DFT results

[r²SCAN] CaBi2RhO6 (P21/c), (001) surface, ending in half a plane of BiO over O: workfunction = 4.3 eV
[r²SCAN] cubic Cu2O (111) (Fd-3m, No. 227), outermost layer a half layer of Cu, subsurface O: height of occupied surface states above the valence-band maximum (VBM) = 0.39 eV, surface LUMO depth below the bulk conduction band minimum = 0.60 eV, direction-averaged surface stress (tensile positive) = 0.0 N/m
[HSE06] c-Si, Na interstitial defect next to a Sn substitutional: net magnetic moment of the defect with charge +1 = 0 μ_B
[r2SCAN+U] kutnohorite CaMn(CO3)2 (10-14), outermost layer O, subsurface O and CaMnC2O2, from the bulk band edges: electron affinity = 1.4 eV
[r2SCAN+rVV10 with HSE06 band edges] Ca2AuSb (Fm-3m), interstitial H, in the growth that favours it most: defect formation energy of the +1 charge state for EF at the valence band edge = 1.29 eV, defect formation energy of the 0 charge state for EF at the valence band edge = 1.53 eV, defect formation energy of the -1 charge state for EF at the valence band edge = 1.54 eV
[r²SCAN] CuAu-I-type MnPt, Mn–Pt exchange defect, charge: 0: defect formation energy E_form of a closely spaced antisite pair = 1.86 eV
[r2SCAN with HSE06 band edges] monoclinic Sr2TiO(PO4)2 (Cc, No. 9), O self-interstitial: zero-phonon line (ZPL) for electron capture at q = +1 = 2.92 eV, dFC (electron capture, initial charge state +1) = 1.38 eV, average vibrational quantum for electron capture by a centre of charge +1 = 74 meV, lower-bound Huang-Rhys factor for capture of an electron by the defect with charge +1 = 18.5, classical barrier height Eb for radiationless electron capture at defect charge +1 = 0.43 eV, luminescence band maximum for radiative capture of an electron by the defect with charge +1 = 1.55 eV
[r2SCAN+rVV10] BaAg4Te3 (P4/mmm), (100) surface, ending in half a plane of Ag2Te2 over BaAg2Te, from the bulk band edges: E_vac − E_VBM = 5.0 eV
[r²SCAN] monoclinic IrVO5 (C2/c, No. 15): V/N = 13 Å^3/atom
[r²SCAN] rhombohedral Y2Co7 (10-11) (R-3m, No. 166), outermost layer Y, subsurface Co: workfunction = 3.0 eV
[HSE06] 2H-AlN, Mg incorporated on the Al sublattice next to Be incorporated on the Al sublattice (remark: another spin is within 0.1 eV): net magnetic moment of the defect with charge +1 = 3 μ_B
[r²SCAN] hexagonal MnNiAs (10-10) (P-62m, No. 189), outermost layer Mn, subsurface As: E_surf = 1.2 J/m2
[r2SCAN+U] AlTiO3 (P1), (001) surface, ending in Ti over 3 O: average surface energy = 1.26 J/m2, mean surface stress (fxx + fyy)/2 (tension positive) = -0.4 N/m
[HSE06] monoclinic SrAl4O7 (C2/c, No. 15), O vacancy, at (0, 0.47, 0.25) on a 4e lattice site (remark: further charges may be stable): transition level (2+/0) above Ev = 3.09 eV, transition level (2+/0) below Ec = 2.46 eV
[r2SCAN with HSE06 band edges] tetragonal BaMgAsF (P4/nmm, No. 129), Li incorporated on the Mg sublattice, in the growth environment that most promotes this defect: defect formation energy at mid-gap = 0.02 eV
[r2SCAN with HSE06 band edges] monoclinic Ca3HfZr2N6 (C2/m, No. 12), Zr vacancy, in the growth environment that most promotes this defect (remark: further charges may be stable): defect formation energy at mid-gap = 6.30 eV